Computed values

At the HSE level, La-site Al complexed with a vacant O site in A-lanthanum oxide (charge -2, spin 1, on the O site with 4 La at a mean 2.39 Å, about C1 symmetry, nucleus: La with 6 O at 2.38 to 2.85 Å, 3.92 Å from the atom with the most spin) (remark: hardly checked against measurements for such a metal; the ground state is unsure; probably depends on the cell's size; the orbital term is left out, and may be large; the isotropic part lacks core polarization) shows a ¹³⁹La isotropic hyperfine coupling constant of 34.8 MHz and a b(¹³⁹La) (A∥ = a_iso + 2b) of 6.98 MHz. According to LC-ωPBE-D3(BJ)/SMD//B3LYP-D4, the aqueous cleavage of the Si-Ge bond of SiH2(OH)-GeH3 (a cluster model of SiGe) by water (helped by H3PO4) (3 further explicit waters, etchant at 1 mol/L, direct path with no adduct) (remark: this method missed its lab check; in ωB97M-V/SMD it lies below a neighboring minimum, so is no barrier from that side) has a free energy of the hydrogen-transfer transition state TS2 with respect to the isolated reactants at 25 °C of 80.3 kJ mol⁻¹. At the HSE level, Hf-site Al complexed with Hf-site W in monoclinic hafnium oxide (charge 0, spin 1/2, about C1 symmetry, nucleus: O with 1 W at 1.96 Å and 2 Hf at 2.13 to 2.17 Å, 1.96 Å from the atom with the most spin) shows a principal component of A(¹⁷O) with the smallest absolute value of 7.09 MHz, an oxygen-17 hyperfine interaction tensor eigenvalue with the middle absolute value of 8.55 MHz, a largest-magnitude principal value of the ¹⁷O hyperfine tensor of -13.8 MHz and a core contribution to the ¹⁷O Fermi contact term of 3.39 MHz. At the r2SCAN-D4/SMD//B3LYP-D4 level, aqueous-phase Si–H scission of SiH(OH)2-H by the OH⁻ ion (3 further explicit waters, etchant at 1 mol/L, associative path) (remark: this method missed its lab check) shows a free energy of the pre-reaction complex with respect to the isolated reactants at 25 °C of -14.0 kJ mol⁻¹, a free energy of the Si–O bond-forming transition state TS1 relative to the isolated reactants at 25 °C of 32.7 kJ mol⁻¹, a ΔG(INT1, adduct) at 25 °C relative to separated reactants of 3.9 kJ mol⁻¹, a G(TS2) − G(separated reactants) for the Si–H bond-breaking step at 25 °C of 23.0 kJ mol⁻¹, a relative free energy of the bond-cleaved second intermediate bearing a new group on its center (25 °C, sum of isolated reactants set to zero) of -14.6 kJ mol⁻¹ and a ΔG‡ for H transfer via TS3 measured from the separated reactants at 25 °C of -13.1 kJ mol⁻¹. According to r2SCAN+rVV10, the etch step (*Si)2CH2 → the surface without it + CH2(g) (CH2 leaving; once the site has reacted with 1 H2) on H-terminated 4H-SiC(000-1), one H per top C atom (0.98 nm² cell) (remark: this method missed its lab check on barriers; a spin crossing wasn't calculated; no saddle was found; on the hexagonally stacked one of this polytype's two terraces) has a barrier height of 4.53 eV. According to DD-RSH-CAM, Al-site Re in indium aluminum arsenide In3AlAs4 in P-43m (an ordered alloy) (remark: spin-orbit coupling matters here, and is left out; less sure for a partly filled d or f shell; a charge may not be stable) has a charge-state transition level (2+/+) referenced to the VBM of 0.26 eV and a charge-state transition level (2+/+) under the CBM of 0.89 eV. According to r²SCAN, Br bound to the W vacancy in tungsten mononitride in Pm-3m (Br next to 3 W and 7 N, host N displaced off the lattice sites) has a minimum Br-W distance of 2.38 Å, a minimum Br-N distance of 2.69 Å, a distance from Br to the nearest ideal N lattice site (vacant) of 0.41 Å and a Br displacement from the center of the nearest W vacancy of 1.6 Å. According to DFT-LDA, P42/nmc tetragonal ZrO2 containing 3.12% germanium and 3.12% tin on the metal sites (stress-free, one quasi-random Zr30GeSnO64 cell) (remark: not checked against measurements) has a smallest pseudocubic lattice constant of 5.028 Å, a median of the three pseudocubic lattice parameters of 5.036 Å and a longest edge of the pseudocubic cell of 5.107 Å. At the transition-state theory on r2SCAN+rVV10 level, the reaction CH3* + H* → CH4(g) (recombinative desorption) at two bonded surface atoms (Ga-CH3 and Sb-H) on otherwise clean GaAs(110) surface (1.35 nm² cell) (remark: this method missed its lab check on barriers) shows a log₁₀ of the first-order rate constant for barrier crossing at 400 °C, in s⁻¹ of 4.0, a log₁₀ of the first-order rate constant for barrier crossing at 550 °C, in s⁻¹ of 5.6 and a log₁₀ of the first-order rate constant for barrier crossing at 700 °C, in s⁻¹ of 6.7. According to PBEsol ΔSCF on r2SCAN geometries, Ti-site Ga complexed with a vacant O site in rutile titanium dioxide in P4_2/mnm (charge +1, atom: Ti with 5 O at 1.78 to 1.93 Å, 2.3 Å from the defect) (remark: such values missed their lab check, which had only other elements) has a Ti 2p BE shift vs. pristine crystal of -0.28 eV. At the RPBE//rev-vdW-DF2 level, the elementary step SiH2* → SiH* + H* at the Si/Ti-terminated (0001) surface of Ti5Si3 (remark: not checked against measurements; the program warned about an electronic state) shows a reaction energy with each species adsorbed separately of -0.80 eV. According to a mean-field microkinetic model on rev-vdW-DF2 (worse than guessing on published processes), thermal ALD of MoSi2 on the Si-terminated MoSi2(112) surface of the tetragonal phase, with Mo(N(CH3)2)4 as the first and SiH3Cl as the second reactant (doses: 10 Pa for 2 s then 100 Pa for 10 s, with 5 s purges) (remark: this model missed its lab check; growth from the precursor alone may be false; the model has no sink for the precursor's carbon, so any that stays limits growth; unlimited, CVD-like growth from an endless supply of gas, off the film's composition, with solid MoC favoured) has a net Si deposition per ALD cycle at 200 °C of 0.0086 atoms/nm² and a net Si deposition per ALD cycle at 300 °C of 0.75 atoms/nm².